formula & case & method & remark & saturation coverage, until sites run out or further molecules gain over 0.6 eV less than the first [molecules per nm²] \\
\hline
methylated amorphous SiO$_{2}$ with 2.8 Si-CH$_{3}$/nm² and 1.4 OH/nm² (model of SiOCH) & inhibitor layer of butanoic acid (bound by nPrCOOH + OH* → C4H7O2* + H2O), 1.45 nm² of surface per supercell & r²SCAN+rVV10 & this method missed its lab check on layers' densities and losses; another form might fill its gaps; one patch of a glass that a learned potential made; the slab may have a lower form & 0.7 \\